First-principles data

| Compound | Symmetry | Method | Near-Fermi-level density of states (DOS, window half-width ≈ 0.2 eV) [states/eV per atom] |
|---|---|---|---|
| TaTiSi | P-62m, No. 189 | BLYP | 0.899 |